Simulation summary

Q: What does r2SCANh give for Sc4Ag4Te7Se (space group #160)?
A: The theoretical smallest direct gap is 1.243 eV.

Task: estimate the HSE06 result for Ba2Sc2O5 (space group Pbam) (at 4 GPa).
Answer: theoretical smallest direct gap 4.429 eV and median energy of optical transitions 10.36 eV

Q: What does DD-RSH-CAM give for Cs2BaZn2S4 (space group C2/m) (on the lattice of Cs2BaZn2Se4)?
A: The theoretical smallest direct gap is 4.015 eV.

Task: estimate the HISS result for C6H6N4O2 (space group #2) (-3% isotropic strain within the (001) plane).
Answer: theoretical smallest direct gap 4.724 eV and hole eff. mass (directional harmonic avg.) 4.724 m_0

Q: What does HSE06 give for ZrSi5Ge6 (space group #21)?
A: The theoretical smallest direct gap is 0.933 eV.

Q: What does evGW0@PBEsol give for Li4HF3 (space group #221)?
A: The theoretical smallest direct gap is 11.16 eV.

Q: What does OFR2 give for Ga3Al2P4Sb (space group #44)?
A: The theoretical smallest direct gap is 0.954 eV.

Task: estimate the rev-vdW-DF2 result for CdGeAl2O5 (space group #156).
Answer: theoretical smallest direct gap 1.838 eV

Q: What does HSE06 give for rutile SnO2 (space group #136) (-2.25% isotropic strain within the (100) plane)?
A: The theoretical smallest direct gap is 3.199 eV, the hole eff. mass (directional harmonic avg.) is 1.479 m_0, the total energy per atom referenced to zero strain is 11.92 meV atom⁻¹ and the mean in-plane normal stress in the tension-positive convention is -6.866 GPa.
Measurements on SnO2 (P42/mnm) find a band gap of 3.5 eV (n-type electrode).

Task: estimate the r2SCAN+D3(BJ) result for TeAsI (space group #11).
Answer: theoretical smallest direct gap 1.026 eV

Task: estimate the HSE06 result for Cd2Nb2O7 (space group C2/m) (on the lattice of Ca2Nb2O7).
Answer: theoretical smallest direct gap 4.864 eV

Task: estimate the HSE06 result for IrSbTe (space group #31).
Answer: theoretical smallest direct gap 1.469 eV